compound  case  method  remark  Fermi-referenced Ru 3d5/2 XPS binding energy calibrated to a single measured peak [eV]  Ru 3d5/2 relative binding energy (substrate line set to zero) [eV]
bare Ru(0001)  surface Ru atom (bonded to 9 Ru, and to Cl of the adsorbate; level with the adsorbate-free surface's top heavy atom; one of 3 alike) beside intact adsorbed SiHCl3, coverage 0.99 per nm²  RPBE ΔSCF on r²SCAN+rVV10 geometries  its lab check passed, but had no case like this; at best metastable, as a reacted form is lower  279.67  -0.32